Simulation summary

Formula, System, Functional, Remark, Result
clean GaP(110) surface, "reaction As (adatom) + P (top layer) → As (top layer) + P (adatom) (an adatom's exchange into the top layer), 1.25 nm² cell", transition-state theory on r2SCAN+rVV10, not checked against measurements; a lower path may exist, common logarithm of the reaction rate constant over the barrier (s⁻¹) at T = 400 °C 3.8; common logarithm of the reaction rate constant over the barrier (s⁻¹) at T = 550 °C 5.4; common logarithm of the reaction rate constant over the barrier (s⁻¹) at T = 700 °C 6.5
Si(111) with every top Si atom bearing a single H, "etch step I(g) → I (on the site's own Ge), with the surface's Ge-I parted (the first reaction of I• near the Ge-Si back bond of (*Si)GeI3), 1.15 nm² cell", transition-state theory on RPBE//r2SCAN+rVV10, r2SCAN+rVV10 missed its lab check on barriers; a barrierless path may exist; another bond may react more easily; semilocal DFT tends to lower or remove radicals' barriers, "log10 of the rate coefficient in s⁻¹ for crossing the activation barrier from the adsorbed state, 25 °C -0.8; log10 of the rate coefficient in s⁻¹ for crossing the activation barrier from the adsorbed state, 250 °C 4.9"
clean Si(001)-2×1, "reaction BH3(g) → BH2* + H* (dissociative adsorption; BH2 goes to the As atom and H to the Si atom) at the two atoms of one dimer (bare Si and bare As), 2.36 nm² cell", transition-state theory on rev-vdW-DF2//r2SCAN+rVV10, r2SCAN+rVV10 missed its lab check on barriers; a barrierless path may exist; a higher saddle may lie on the way; the adsorbed state is at another site; the saddle may be that of another motion, "lg(k/s⁻¹), adsorbed state → TS, at 400 °C 5.3; lg(k/s⁻¹), adsorbed state → TS, at 600 °C 7.1; lg(k/s⁻¹), adsorbed state → TS, at 800 °C 8.3; lg(k/s⁻¹), adsorbed state → TS, at 1000 °C 9.0"
"Ge-terminated Si(001)-(2×1), clean apart from the reaction site, with Ge as the top atomic layer", "reaction SiH2Cl* → SiH2* + Cl* (decomposition of an adsorbed fragment; the group's Cl moves to a surface Ge atom that is three or more bonds from its site, and its Si atom bonds to a surface Ge atom that is two bonds from its site) at the two atoms of one dimer (Ge-SiH2Cl and Ge-Cl), 2.36 nm² cell", transition-state theory on rev-vdW-DF2//r2SCAN+rVV10, "r2SCAN+rVV10 missed its lab check on barriers; a state with two lone dangling bonds may have a lower, spin-polarized form", common logarithm of the reaction rate constant over the barrier (s⁻¹) at T = 400 °C 5.8; common logarithm of the reaction rate constant over the barrier (s⁻¹) at T = 600 °C 7.2; common logarithm of the reaction rate constant over the barrier (s⁻¹) at T = 800 °C 8.0; common logarithm of the reaction rate constant over the barrier (s⁻¹) at T = 1000 °C 8.6
α-cristobalite SiO2(101) with single silanols (one OH per surface Si) at 4.9 per nm², "reaction O-GaEt2* + H2O → O-GaEt(OH)* + C2H6 (co-reactant's ligand exchange; following O-H* + GaEt3 → O-GaEt2* + C2H6; the grafted Ga is bonded to one O and one OH of the surface), 1.63 nm² cell", transition-state theory on HSE06-D3(BJ)//r2SCAN+rVV10, r2SCAN+rVV10 missed its lab check on barriers, "lg(k/s⁻¹), adsorbed state → TS, at 400 °C 3.5"
clean GaN(10-10) with its in-plane lattice constants changed by +3.0%, "reaction NH3(g) → NH2* + H* (dissociative adsorption; NH2 goes to the Ga atom and H to the N atom) at two bonded surface atoms (bare Ga and bare N), 1.40 nm² cell", transition-state theory on r2SCAN+rVV10, this method missed its lab check on barriers, "lg(k/s⁻¹), adsorbed state → TS, at 700 °C 9.8; lg(k/s⁻¹), adsorbed state → TS, at 900 °C 10.4; lg(k/s⁻¹), adsorbed state → TS, at 1100 °C 10.8"
β-Si3N4(0001) with 6.0 NH2 and 6.0 NH per nm², "etch step (*N)ZrF3 + HF(g) → *NH + ZrF4(g) (HF breaking the last Zr-N back bond; once the site has reacted with 2 HF; Zr in place of the reacting Si atom; the site also has a dative bond to *NH2), 1.50 nm² cell", transition-state theory on r2SCAN+rVV10, "this method missed its lab check on barriers; a lower adsorbed state, with the proton already passed, may exist; the products lie above the transition state", log₁₀[k(25 °C)/s⁻¹] for reaction from the adsorbed complex -3.6; log₁₀[k(250 °C)/s⁻¹] for reaction from the adsorbed complex 3.3; log₁₀[k(600 °C)/s⁻¹] for reaction from the adsorbed complex 7.0
4H-SiC(000-1) with bilayer-height steps and H termination away from the reaction site, "reaction Br* + H* → HBr(g) (recombinative desorption) at two neighbouring atoms of a step's edge (Si-Br and Si-H), 2.62 nm² cell", transition-state theory on HSE06-D3(BJ)//r2SCAN+rVV10, r2SCAN+rVV10 missed its lab check on barriers; a spin crossing wasn't calculated; the products lie above the transition state; the saddle may be that of another motion, common logarithm of the reaction rate constant over the barrier (s⁻¹) at T = 1100 °C 0.4; common logarithm of the reaction rate constant over the barrier (s⁻¹) at T = 1350 °C 2.7; common logarithm of the reaction rate constant over the barrier (s⁻¹) at T = 1600 °C 4.4
"InP(100)-(2×2), ending in P dimers with one H each", "etch step *In + *PH + HF(g) + H2O(g) → *In-F + *PH-H + H2O(g) (HF splitting its H-F bond over In and PH, with H2O as the proton's relay), 1.39 nm² cell", transition-state theory on ωB97M-V//r2SCAN+rVV10, not checked against measurements, "log10 of the rate coefficient in s⁻¹ for crossing the activation barrier from the adsorbed state, 25 °C -4.2; log10 of the rate coefficient in s⁻¹ for crossing the activation barrier from the adsorbed state, 250 °C 2.5; log10 of the rate coefficient in s⁻¹ for crossing the activation barrier from the adsorbed state, 600 °C 6.1"
"(0001)-oriented α-Al2O3 with a hydroxylated surface, 15.3 bridge-bonded OH per nm²", "reaction O-H* + W(NtBu)2(NMe2)2 → O-W(NtBu)2(NMe2)* + HNMe2 (first ligand exchange), 1.37 nm² cell", transition-state theory on HSE06-D3(BJ)//r2SCAN+rVV10, r2SCAN+rVV10 missed its lab check on barriers; a lower path may exist, "lg(k/s⁻¹), adsorbed state → TS, at 100 °C 2.1; lg(k/s⁻¹), adsorbed state → TS, at 200 °C 4.1; lg(k/s⁻¹), adsorbed state → TS, at 300 °C 5.3; lg(k/s⁻¹), adsorbed state → TS, at 400 °C 6.2"
"Ru(0001), with a quarter layer of O in hcp hollows (2×2)", "reaction H2O → OH* + H* (dissociative adsorption), 1.01 nm² cell", transition-state theory on RPBE//r2SCAN+rVV10, r2SCAN+rVV10 missed its lab check on barriers, "lg(k/s⁻¹), adsorbed state → TS, at 300 °C 6.7; lg(k/s⁻¹), adsorbed state → TS, at 400 °C 7.6"
fluorinated β-phase Ga2O3(010) with 11.6 F per square nanometre, "ligand transfer F* + HCOOH → HCOO* + HF, which hands HCOO to a top Ga atom (originally bonded to 3 F and 2 O), 1.37 nm² cell", transition-state theory on ωB97M-V//r2SCAN+rVV10, "r2SCAN+rVV10 missed its lab check on barriers; a lower path may exist; the barrier may be largely the molecule's release from another site; the saddle may be that of another motion; the surface is metastable, as it has a lower form", "log10 of the rate coefficient in s⁻¹ for crossing the activation barrier from the adsorbed state, 150 °C -1.3; log10 of the rate coefficient in s⁻¹ for crossing the activation barrier from the adsorbed state, 250 °C 1.4; log10 of the rate coefficient in s⁻¹ for crossing the activation barrier from the adsorbed state, 350 °C 3.3"
"m-HfO2(-111) surface with mixed hydroxylation, 2.3 bridging and 2.3 terminal OH per nm²", "reaction (O)2Hf(NEtMe)2* + H2O → (O)2Hf(NEtMe)(OH)* + HNEtMe (co-reactant's ligand exchange; following O-H* + Hf(NEtMe)4 → O-Hf(NEtMe)3* + HNEtMe and then O-H* + O-Hf(NEtMe)3* → (O)2Hf(NEtMe)2* + HNEtMe; the grafted Hf is bonded to three O of the surface), 1.31 nm² cell", transition-state theory on HSE06-D3(BJ)//r2SCAN+rVV10, r2SCAN+rVV10 missed its lab check on barriers; the products lie above the transition state, "lg(k/s⁻¹), adsorbed state → TS, at 100 °C 3.3; lg(k/s⁻¹), adsorbed state → TS, at 200 °C 5.3; lg(k/s⁻¹), adsorbed state → TS, at 300 °C 6.7; lg(k/s⁻¹), adsorbed state → TS, at 400 °C 7.6"